We ran GFN1-xTB (tight binding) on ZrSi₄C₃Ge₂ (#160) (P = 9 GPa) (remark: doubtful: this method may have relaxed the cell to another structure than the given one) and found that its density of states within about 0.2 eV of the Fermi level is 0.445 states/eV per atom.

When GaB₅N₃P₃ (#38) is calculated with GFN1-xTB (tight binding) (remark: doubtful: it relaxed to a cell whose proportions differ from the given one's by over 8%), the volume is 12.9 Å³/atom.

When AuSbAsCl (P3m1) (at 2 GPa) is calculated with PW91, the density of states within about 0.4 eV of the Fermi level is 0.445 states/eV per atom.

We ran revPBE+D3(BJ) on SnGe₃ (#156) and found that its density of states within about 0.2 eV of the Fermi level is 0.067 states/eV per atom.